## asymmetric Σ17 (1 5̄ 5)/(7̄ 1̄ 1) boundary between fluorite CoSi₂ grains misoriented by 61.9° with oxygen in interstitial boundary sites, site no. 55 of 77 in order of increasing energy from a machine-learning potential, 0.99 solutes per nm²
RPBE results
remark: not checked against measurements; may depend on the cell's size
segregation energy with the solute's ground-state site in bulk CoSi₂ taken as zero (negative when bound): 0.42 eV